DFT results

Q: What does HSE06-D3(BJ)//r2SCAN+rVV10 give for the reaction WF6 → WF5* + F* at a full inhibitor layer of bis(dimethylamino)dimethylsilane (bound by SiMe2(NMe2)2 + H* → SiC4H12N* + C2H7N; 2.1 per nm²), less one molecule per cell, on amorphous SiO2 surface bearing 4.1 OH groups per nm² (1.45 nm² of surface per supercell) (remark: not checked against measurements; a product has no bond to the surface, and might desorb; one patch of a glass that a learned potential made; the reference layer relaxed to a lower form; the slab has a lower form)?
A: The ΔEr for forming the adsorbed products from the non-interacting reactants is -0.97 eV.

Task: estimate the rev-vdW-DF2 result for breakdown of Mo(PF2)2(PF3)3 already adsorbed on molybdenum (110) into Mo(PF2)2(PF3)2* and PF3* (remark: this method puts whole depositions too far uphill; a bond is so stretched that an adsorbate may be little more than its pieces).
Answer: reaction energy relative to isolated adsorbed species, without coadsorbate interactions -0.56 eV

Task: estimate the rev-vdW-DF2 result for breakdown of Rh(CO)3 already adsorbed on rhodium (111) into Rh(CO)2* and CO* (remark: this method puts whole depositions too far uphill).
Answer: reaction energy relative to isolated adsorbed species, without coadsorbate interactions -0.18 eV

Task: estimate the optB88-vdW//rev-vdW-DF2 result for the reaction CoCp(CO)* → Co(CO)* + (Cp)* on Co(0001) (remark: this method puts whole depositions too far uphill).
Answer: reaction energy relative to isolated adsorbed species, without coadsorbate interactions 0.49 eV

Q: What does rev-vdW-DF2 give for the reaction W((CH3)3CN)2(N(CH3)2)2* + O* → W((CH3)3CN)2(CH3NCH2)(N(CH3)2)* + OH* on W(110) (remark: this method puts whole depositions too far uphill)?
A: The reaction energy relative to isolated adsorbed species, without coadsorbate interactions is 0.21 eV.

Q: What does r2SCAN+rVV10 give for the reaction Si-O + HF → Si-F + H-O of one molecule with one Si-O bond in OH-containing amorphous SiO2 (OH/Si molar ratio 1/6, cell composition Si36O75H6) (typical-bond average, N = 3) (remark: this method missed its lab check on reaction energies; the glass is a bond-switching model; at some sites the attacked bond doesn't fully break)?
A: The ΔrE relative to the infinitely separated molecule and glass, negative if exoergic is -0.03 eV.

Q: What does r2SCAN+rVV10//rev-vdW-DF2 give for the reaction Ru(CH3NC(CH3)NCH2)(Me-amd)* → Ru(Me-amd)* + CH3NC(CH3)NCH2* on Ru(10-11) (Me-amd: N,N'-dimethylacetamidinate) (remark: this method puts whole depositions too far uphill)?
A: The reaction energy relative to isolated adsorbed species, without coadsorbate interactions is 0.06 eV.

Q: What does r2SCAN on r2SCAN+rVV10 geometries give for the reaction Si-O + H2O → Si-OH + H-O of one molecule with one Si-O bond in vitreous La2Si2O7 (typical-bond average, N = 3) (remark: the same calculation in r2SCAN+rVV10 missed its lab check on reaction energies; a learned potential made the glass; the search is unsure in glasses with a metal; at some sites the attacked bond doesn't fully break)?
A: The ΔrE relative to the infinitely separated molecule and glass, negative if exoergic is 0.54 eV.

Task: estimate the RPBE//rev-vdW-DF2 result for loss of one F atom from adsorbed AlClF2 to the surface, forming AlClF* and F*, on Al-terminated Al3Ti(110) (remark: this method puts whole depositions too far uphill).
Answer: reaction energy relative to isolated adsorbed species, without coadsorbate interactions 0.45 eV

Task: estimate the RPBE//rev-vdW-DF2 result for the AlH(CH3)2 + CoCl2 → AlH(CH3)2Cl + CoCl reaction with all species adsorbed on Al/Co-terminated CoAl(110) (remark: this method puts whole depositions too far uphill; the program warned about an electronic state).
Answer: reaction energy relative to isolated adsorbed species, without coadsorbate interactions -0.31 eV

Q: What does optB88-vdW//rev-vdW-DF2 give for the reaction Ir(C2H5)(CO)3* + H* → Ir(CO)3* + C2H6* on Ir(111) (remark: this method puts whole depositions too far uphill; a ligand is bound by another atom than usual)?
A: The reaction energy relative to isolated adsorbed species, without coadsorbate interactions is -0.03 eV.

Q: What does r2SCAN+rVV10//rev-vdW-DF2 give for the reaction Si2Cl6* → SiCl2SiCl3* + Cl* on Si-terminated CoSi2(111) precovered with 2.0 Co(Cp) per nm² (slab area 1.49 × 10⁻¹⁴ cm² per cell) (remark: not checked against measurements)?
A: The reaction energy relative to isolated adsorbed species, without coadsorbate interactions is -1.77 eV.